Computed values

ZrPbO<sub>4</sub>(110) slab (I4<sub>1</sub>md), 12.3 Å thin film | GGA-PBEsol | electron affinity: 6.5 eV